Within DFT-r2SCAN, Ga3RhSr4 in Pmm2 is found to have a 450 nm reflectance of 44 %, a 550 nm reflectance of 50 %, a 633 nm reflectance of 48 % and a 650 nm reflectance of 49 %.
GaCoNb in P-62m was studied in DFT-r2SCAN, where its 450 nm reflectance equals 57 %, its 550 nm reflectance equals 58 %, its 633 nm reflectance equals 57 % and its 650 nm reflectance equals 58 %.
Nb2NiTe2Se4 in C2/m was studied in r2SCAN+rVV10, where its 450 nm reflectance equals 38 %, its 550 nm reflectance equals 35 %, its 633 nm reflectance equals 38 % and its 650 nm reflectance equals 38 %.
Within DFT-r2SCAN, CrMn2Ge in F-43m is found to have a 450 nm reflectance of 38 %, a 550 nm reflectance of 41 %, a 633 nm reflectance of 43 % and a 650 nm reflectance of 45 %.
Within DFT-r2SCAN, Ag2RhMg8 in C2/m is found to have a 450 nm reflectance of 70 %, a 550 nm reflectance of 71 %, a 633 nm reflectance of 65 % and a 650 nm reflectance of 64 %.
Within DFT-r2SCAN, SrMgAu in P-62m is found to have a 450 nm reflectance of 63 %, a 550 nm reflectance of 66 %, a 633 nm reflectance of 67 % and a 650 nm reflectance of 66 %.
RuV12Si3 in Pmmm was studied in DFT-r2SCAN, where its 450 nm reflectance equals 59 %, its 550 nm reflectance equals 61 %, its 633 nm reflectance equals 64 % and its 650 nm reflectance equals 65 %.
Sn4Sr3 in Immm was studied in DFT-r2SCAN, where its 450 nm reflectance equals 47 %, its 550 nm reflectance equals 41 %, its 633 nm reflectance equals 37 % and its 650 nm reflectance equals 36 %.
Within r2SCAN+rVV10, Y3Te2Se in C2/m is found to have a 450 nm reflectance of 15 %, a 550 nm reflectance of 34 %, a 633 nm reflectance of 52 % and a 650 nm reflectance of 56 %.
Within DFT-r2SCAN, AuAgPd in I4mm is found to have a 450 nm reflectance of 53 %, a 550 nm reflectance of 60 %, a 633 nm reflectance of 62 % and a 650 nm reflectance of 62 %.
La2Cu3Au in Fmmm was studied in DFT-r2SCAN, where its 450 nm reflectance equals 45 %, its 550 nm reflectance equals 52 %, its 633 nm reflectance equals 76 % and its 650 nm reflectance equals 77 %.
Within DFT-r2SCAN, Sr3Ni4Sn4 in I-43m is found to have a 450 nm reflectance of 46 %, a 550 nm reflectance of 49 %, a 633 nm reflectance of 53 % and a 650 nm reflectance of 53 %.
LaMg3Rh in P21/m was studied in DFT-r2SCAN, where its 450 nm reflectance equals 56 %, its 550 nm reflectance equals 61 %, its 633 nm reflectance equals 63 % and its 650 nm reflectance equals 63 %.
Within DFT-r2SCAN, Sn4InIr3Sr2 in P-4m2 is found to have a 450 nm reflectance of 40 %, a 550 nm reflectance of 55 %, a 633 nm reflectance of 52 % and a 650 nm reflectance of 51 %.
Y4AgSe2S in P2/m was studied in DFT-r2SCAN, where its 450 nm reflectance equals 32 %, its 550 nm reflectance equals 42 %, its 633 nm reflectance equals 47 % and its 650 nm reflectance equals 48 %.
CuPd3Sr2 in R-3m was studied in DFT-r2SCAN, where its 450 nm reflectance equals 49 %, its 550 nm reflectance equals 56 %, its 633 nm reflectance equals 54 % and its 650 nm reflectance equals 52 %.
Within DFT-r2SCAN, MgY2Se3 in I4/mmm is found to have a 450 nm reflectance of 14 %, a 550 nm reflectance of 41 %, a 633 nm reflectance of 42 % and a 650 nm reflectance of 42 %.
Ba3Zn4Si4 in Immm was studied in DFT-r2SCAN, where its 450 nm reflectance equals 48 %, its 550 nm reflectance equals 48 %, its 633 nm reflectance equals 46 % and its 650 nm reflectance equals 45 %.
AlGa2V6 in P-1 was studied in DFT-r2SCAN, where its 450 nm reflectance equals 53 %, its 550 nm reflectance equals 53 %, its 633 nm reflectance equals 56 % and its 650 nm reflectance equals 57 %.
Within DFT-r2SCAN, CuZr3 in P4/mmm is found to have a 450 nm reflectance of 55 %, a 550 nm reflectance of 59 %, a 633 nm reflectance of 64 % and a 650 nm reflectance of 65 %.
Pa2O2Se in P-3m1 was studied in DFT-r2SCAN, where its 450 nm reflectance equals 39 %, its 550 nm reflectance equals 36 %, its 633 nm reflectance equals 50 % and its 650 nm reflectance equals 51 %.
Within DFT-r2SCAN, InPt2La in P63/mmc is found to have a 450 nm reflectance of 43 %, a 550 nm reflectance of 43 %, a 633 nm reflectance of 53 % and a 650 nm reflectance of 56 %.
Y3Mg3Au2Al in P-62m was studied in DFT-r2SCAN, where its 450 nm reflectance equals 62 %, its 550 nm reflectance equals 63 %, its 633 nm reflectance equals 64 % and its 650 nm reflectance equals 63 %.
Within DFT-r2SCAN, Ga2AuCu5 in I4/mmm is found to have a 450 nm reflectance of 59 %, a 550 nm reflectance of 70 %, a 633 nm reflectance of 69 % and a 650 nm reflectance of 69 %.